crystal	system	theory	remark	O 1s BE shift vs. mean O BE of the defect-free film [eV]
amorphous multicomponent oxide with In, Ga and Zn cations in a mole ratio of 4:2:3	O atom (neighbours Ga at 1.86 Å (which has 4 O), Zn at 1.92 Å (4 O), Zn at 2.05 Å (5 O); 2.64 Å from the defect) at an O vacancy with one H 2.7 Å away (charge -1; as H on metal; the missing O was bonded to 1 In, 1 Ga and 1 Zn; the metals nearest to the vacant site are Zn at 1.8 Å, In at 1.8 Å, In at 2.8 Å, In at 2.9 Å and Ga at 3.1 Å)	r2SCAN ΔSCF	not checked against measurements; a learned potential made the glass; metals trap two of the electrons, and in HSE06 such forms are almost never as stable as charge +1; without the cell's charged background, about 0.2 eV higher per unit of positive charge	-0.38